DFT results

Ti$_5$Pd (space group P2/m) / r²SCAN / incompressibility: 130 GPa
Ag$_4$Cu$_5$ (space group P-1), (0 0 1) slab, 17.5 Å thick film / GGA-PBEsol / surface formation energy: 1.30 J m-2